Calculated properties

Compound & Symmetry & Functional & Remark & Result \\
\hline
NiPd3Ag & C2/c, No. 15 & SevenNet-l3i5 (machine-learned potential) & - & aggregate shear-wave velocity VS 2.105 km s⁻¹; θD from elastic constants 286.1 K \\
In4NAs3 & Cm, No. 8 & DFT-r2SCAN & - & crystallographic density Dx 5.864 g cm⁻³; avg. NN distance rNN 2.406 angstrom; cell length a 13.67 angstrom; b-axis lattice constant 4.116 angstrom; cell length c 7.149 angstrom; β angle of the conventional unit cell 100.6 ° \\
FeAu2Cu & P4/mmm & DFT-HSE06 & without LO-TO splitting & highest-frequency Γ mode without LO–TO splitting 202 cm⁻¹ \\
CaZnPH & R-3m, No. 166 & SevenNet-l3i5 (machine-learned potential) & - & lowest zone-center optical phonon frequency (negative if imaginary) 79.81 cm⁻¹ \\